Crystal; Symmetry; Case; Method; Remark; Result
IrO6Sr4; R-3c; Mn incorporated on the Ir sublattice, site fraction 1/4; r2SCAN; -; "total spin moment per cell 6 μB; maximum atom-resolved spin moment 2.682 μB"
ZnWO4; P2/c; Si substituting for W, 1 in 4; r2SCAN; -; "total spin moment per cell 2 μB; maximum atom-resolved spin moment 0.711 μB"
hexagonal GaInO3; -; Pb incorporated on the In sublattice, x_Pb = 16.7%; r²SCAN+rVV10; -; "total spin moment per cell 0.938 μB; maximum atom-resolved spin moment 0.198 μB"
Ag3MnSe4; I-42m; Re incorporated on the Mn sublattice, site fraction 1/4; HSE03; -; "total spin moment per cell 8.072 μB; maximum atom-resolved spin moment 4.035 μB"
ferroelectric RbH2PO4; Fdd2; neutral Rb vacancy, 32-atom cell; PBEsol; -; "total spin moment per cell 1 μB; maximum atom-resolved spin moment 0.164 μB"
CN5H4Cl; Cc; Te incorporated on the Cl sublattice, site fraction 1/4; r2SCAN; -; "total spin moment per cell 1 μB; maximum atom-resolved spin moment 0.277 μB"
AgCo2F8Ga; Cmmm; neutral interstitial H atom, 24-atom supercell; PBEsol; not the ground state; "total spin moment per cell 11 μB; maximum atom-resolved spin moment 2.438 μB"
Ge3Y5; P6_3/mcm; Cr incorporated on the Ge sublattice, site fraction 1/12; HSE06; doubtful; total spin moment per cell 5.233 μB